First-principles data

[r2SCAN] CuAl2-type dimolybdenum boride, biaxial ε_∥ = +2%, (001) plane: density of states N(E) averaged over approximately E_F ± 0.2 eV = 0.709 states/eV per atom, energy relative to the unstrained structure = 15.31 meV atom⁻¹, average in-plane stress (tensile positive) = 9.625 GPa
[PBEsol] NbO4V in P-4m2, lattice fixed to that of ScNbO4: density of states N(E) averaged over approximately E_F ± 0.2 eV = 0.325 states/eV per atom, spin polarisation in the vicinity of the Fermi level = 85.41 %, largest atomic spin magnetic moment = 1.707 Bohr magnetons
[PBE] FeNiN in P4/mmm, +0.5% biaxial strain in the (001) plane: density of states N(E) averaged over approximately E_F ± 0.2 eV = 0.751 states/eV per atom, average Fermi velocity = 2.634 10⁵ m/s, spin polarisation in the vicinity of the Fermi level = -11.55 %, largest atomic spin magnetic moment = 2.282 Bohr magnetons, energy relative to the unstrained structure = 0.414 meV atom⁻¹, average in-plane stress (tensile positive) = 2.112 GPa
[PBE+D3] As2OSi2 in I4/mmm: density of states N(E) averaged over approximately E_F ± 0.2 eV = 0.246 states/eV per atom
[LAK] GeO4Ru in Cmmm: density of states N(E) averaged over approximately E_F ± 0.2 eV = 0.438 states/eV per atom
[PBE] Ge2HfSi2Ti3 in Pm, ε = +2% along [100], all other strain components zero: density of states N(E) averaged over approximately E_F ± 0.2 eV = 0.306 states/eV per atom, energy relative to the unstrained structure = 5.364 meV atom⁻¹, stress along the uniaxial loading direction (positive for tension) = 5.087 GPa
[PBEsol] SnGeCS in R3m, at 8 GPa: density of states N(E) averaged over approximately E_F ± 0.2 eV = 0.198 states/eV per atom
[PBE+SOC] AlBNSb in R3m: density of states N(E) averaged over approximately E_F ± 0.2 eV = 0.136 states/eV per atom